Calculated properties

Task: estimate the r2SCAN ΔSCF on r2SCAN+rVV10 geometries result for a C atom (in C11H10Co2O5; bonded to O and Co, and to Cu of the surface; C-O 1.16 Å, C-Co 1.76 Å, C-surface Cu 2.19 Å; one of 2 alike) of the adsorbed product of the step CCTBA → CO* + C11H10Co2O5* (CCTBA dissociates at its Co-C bond) on clean Cu(111) surface (adsorbed at an areal density of 1.14/nm²) (remark: its lab check passed, but had no case like this; the product may have lower forms).
Answer: C 1s core-level binding energy (CLBE, Fermi-level reference, aligned to one measured peak) 285.93 eV